r²SCAN predicts that Y6C2Se3S (C2/m, No. 12) has an Y 4d orbital occupancy per atom of 2.0, a C 2p orbital occupancy per atom of 3.4, a mean energy of the filled carbon 2p states measured from the Fermi level of -2.17 eV, a Se 4p orbital occupancy per atom of 4.7, a mean energy of the filled selenium 4p states measured from the Fermi level of -4.38 eV and a S 3p orbital occupancy per atom of 4.7.
r²SCAN gives RuLaGeN (P4/nmm, No. 129) a bare conduction-electron plasma energy Ep of 2.70 eV, a minimum unscreened ħω_p over polarizations of 1.82 eV, a lowest-energy plasmon of 1.49 eV, an optical transparency window width ΔE above the plasmon of 0.00 eV, a solar absorptance αs (opaque) of 58 % and a visible light transmittance of a 10 nm film of 36 %.
r²SCAN predicts that Ca2IrGa3 (R-3m) has an Ir 5d orbital occupancy per atom of 8.3, a mean energy of the filled iridium 5d states measured from the Fermi level of -2.53 eV, a Ga 4s orbital occupancy per atom of 1.2, a mean energy of the filled gallium 4s states measured from the Fermi level of -6.66 eV, a Ga 4p orbital occupancy per atom of 2.6 and a mean energy of the filled gallium 4p states measured from the Fermi level of -3.04 eV.
r²SCAN predicts that sudburyite (PdSb) (P63/mmc) has a DOS at the Fermi level of 0.41 per eV per atom.
r2SCAN+rVV10 gives NaRbB2Cl8 (R-3m, No. 166) a hull distance of 12 meV atom⁻¹, an E_coh of 3.64 eV atom⁻¹ and a volumetric mass density of 2.43 g/cm³.
r²SCAN predicts that CaAl2SiN4 (Pmn21) has a m*h,a of 2.9 mₑ, a mh* (∥ c) of 8.3 mₑ and a hole mass along the b-axis of 8.7 mₑ.
r²SCAN gives the zirconium titanium gold nitride ZrTiAuN (Cmcm, No. 63) (remark: metallic, and in good metals electrons carry most of the heat) a bulk/shear modulus ratio of 2.36, a longitudinal sound velocity of 5.42 km/s, a transverse elastic wave velocity vt of 2.82 km/s, a mean acoustic wave velocity of 3.16 km/s, a Debye temperature θD of 384 K and a minimum lattice thermal conductivity of 1.0 W m⁻¹ K⁻¹.
r2SCAN+rVV10 predicts that C11H18N2O3S2 (P-1, No. 2) has an average net Bader charge per C atom of 0.43 e, an average net Bader charge per H atom of 0.08 e, an average net Bader charge per O atom of -1.21 e, an average net Bader charge per N atom of -1.29 e and an average net Bader charge per S atom of 0.07 e.